Computed values

- bare (111)-oriented copper surface, surface Cu atom (bonded to 9 Cu, and to W of the adsorbate; 0.1 Å below the adsorbate-free surface's top heavy atom) beside the adsorbed product of the step WCl4* → WCl3* + Cl* (earlier: WCl5 dissociates at its bond to Cl), coverage 1.14 per nm²: r2SCAN+rVV10 (remark: the product may have lower forms) length of the shortest copper–copper bond 2.44 Å, length of the longest copper–copper bond 2.54 Å, surface–adsorbate Cu–W bond length 2.44 Å